{"compound": "NbIr2Co", "space_group": "Amm2, orthorhombic", "method": "LDA", "density of states within about 0.2 eV of the Fermi level [states/eV per atom]": 0.625}
{"compound": "Cd3SnTe4", "space_group": "Pm-3m, cubic", "system": "applied [110]–[001] shear of +2.25%", "method": "HSE06", "density of states within about 0.2 eV of the Fermi level [states/eV per atom]": 0.149}
{"compound": "SnGePb4", "space_group": "Cm, monoclinic", "system": "under uniaxial strain of -3% in the [010] direction", "method": "r²SCAN", "density of states within about 0.2 eV of the Fermi level [states/eV per atom]": 0.200, "energy relative to the unstrained cell [meV/atom]": 3.701, "uniaxial stress, positive in tension [GPa]": -1.084}
{"compound": "Ru2NiAl2", "space_group": "I4mm, tetragonal", "method": "r²SCAN", "density of states within about 0.2 eV of the Fermi level [states/eV per atom]": 0.977}
{"compound": "Ti3MoC3N", "space_group": "R3m, rhombohedral", "system": "-0.75% isotropic strain within the (10-10) plane", "method": "HSE06", "density of states within about 0.2 eV of the Fermi level [states/eV per atom]": 0.287}
{"compound": "MoN", "space_group": "P63/mmc, hexagonal", "system": "applied [0001]–[11-20] shear of +1.5%", "method": "r²SCAN+SOC", "density of states within about 0.2 eV of the Fermi level [states/eV per atom]": 0.361, "energy relative to the unstrained cell [meV/atom]": 1.621, "shear stress [GPa]": 3.485}
{"compound": "ErOs2", "space_group": "Fd-3m, cubic", "method": "HSE06", "density of states within about 0.2 eV of the Fermi level [states/eV per atom]": 0.685, "spin polarisation near the Fermi level [%]": 21.87, "largest spin moment on one atom [μB]": 3.054}
{"compound": "Zr2CuAsP", "space_group": "P3m1", "method": "WC", "density of states within about 0.2 eV of the Fermi level [states/eV per atom]": 0.471}
{"compound": "ScIr2Cd", "space_group": "Fm-3m, cubic", "system": "with the lattice vectors of ScIr2In", "method": "HSE06", "density of states within about 0.2 eV of the Fermi level [states/eV per atom]": 0.354, "mean Fermi velocity [10⁵ m/s]": 8.853}
{"compound": "In7Bi2", "space_group": "P-31m, trigonal", "method": "HLE17", "remark": "doubtful", "density of states within about 0.2 eV of the Fermi level [states/eV per atom]": 0.516}
{"compound": "A15 Nb3Sn", "space_group": "Pm-3n", "system": "+2.4% uniaxial strain along [001]", "method": "LDA", "density of states within about 0.2 eV of the Fermi level [states/eV per atom]": 1.268}
{"compound": "NbMoInC", "space_group": "P-3m1, trigonal", "method": "rev-vdW-DF2", "density of states within about 0.2 eV of the Fermi level [states/eV per atom]": 0.543}